Calculated properties

Formula  Space group  Case  Functional  Remark  Surface energy [J/m²]
Li10BaLa4Al4SiO20(001) slab  I-42m  -  DFT (r2SCAN)  may be polar  1.92
magnesium aluminum telluride MgAl2Te4  R-3m  (0001)-oriented surface  r²SCAN+rVV10  -  0.11